r2SCAN+SOC predicts that IrCsS2 (P-3m1, trigonal) has a mean atomic volume of 22.8 Å³ per atom.